Task: estimate the r2SCAN+rVV10 result for a polar o-phase (Pca21) Hf0.5Zr0.5O2 (111) layer between two grounded Rh (111) contacts (6 cation planes thick, ordered alloy, fcc Rh strained to fit the film, abrupt single-domain model, polarization counted from cubic fluorite, with 1/2 N added for each outermost cation at its top interface, polarized away from the top interface, at the interface that the polarization points away from) (remark: not checked against measurements).
Answer: areal density of contacts between hafnium in the film and rhodium in the electrode 8.8 per nm², min. contact length (film Hf to electrode Rh) 3.22 angstrom, mean separation of film Hf and electrode Rh atoms in contact across the interface 3.45 angstrom, areal density of contacts between zirconium in the film and rhodium in the electrode 8.8 per nm², min. contact length (film Zr to electrode Rh) 3.39 angstrom and mean separation of film Zr and electrode Rh atoms in contact across the interface 3.54 angstrom